RPBE + transition-state theory with a kT/h prefactor gives a regular Si-O bond near the interface of Al2O3 on Si(001) (0.0 Å into the Si from interface 1, the upper (001) face of Si against Al2O3, total charge 0, reaction: Si-O + H2 → Si-H + H-O) (remark: one path at one site in one model; not checked against measurements) an order of magnitude, log10(k/s⁻¹), of the forward rate with zero-point vibrational energy correction at 125 °C of -16.5, an order of magnitude, log10(k/s⁻¹), of the forward rate with zero-point vibrational energy correction at 400 °C of -4.3, a log10 of the ZPE-corrected reverse rate constant in s⁻¹ at 125 °C of 8.9 and a log10 of the ZPE-corrected reverse rate constant in s⁻¹ at 400 °C of 10.8.
HISS + transition-state theory with a kT/h prefactor gives an O vacancy near the interface of monoclinic HfO2(001) on amorphous SiO2 (5.9 Å into the monoclinic HfO2 from interface 1, total charge 0, reaction: among the atoms of the O vacancy + H2, a step that breaks Hf-H, Hf-H and Hf-H and forms Hf-H and Hf-H) (remark: one path at one site in one model; a more direct path may be much lower; not checked against measurements) an order of magnitude, log10(k/s⁻¹), of the forward rate with zero-point vibrational energy correction at 125 °C of 10.2 and an order of magnitude, log10(k/s⁻¹), of the forward rate with zero-point vibrational energy correction at 400 °C of 11.6.
r²SCAN + transition-state theory with a kT/h prefactor gives an O vacancy near the interface of amorphous HfO2 on amorphous InGaZnO4 (1.9 Å into the amorphous HfO2 from interface 1, total charge +2, reaction: H in the O vacancy + H on a nearby anion → the vacancy + H2) (remark: one path at one site in one model; the reactants have a lower arrangement; not checked against measurements) an order of magnitude, log10(k/s⁻¹), of the forward rate with zero-point vibrational energy correction at 125 °C of 9.1 and an order of magnitude, log10(k/s⁻¹), of the forward rate with zero-point vibrational energy correction at 400 °C of 10.9.
HISS + transition-state theory with a kT/h prefactor gives regular bond between two silicon atoms near the Si(001)/Si4O5N2 interface (0.1 Å into the amorphous Si4O5N2 from interface 2, total charge 0, reaction: Si-Si + HF → Si-F + H-Si) (remark: one path at one site in one model; the reactants have a lower arrangement; not checked against measurements) an order of magnitude, log10(k/s⁻¹), of the forward rate with zero-point vibrational energy correction at 125 °C of -6.2 and an order of magnitude, log10(k/s⁻¹), of the forward rate with zero-point vibrational energy correction at 400 °C of 1.8.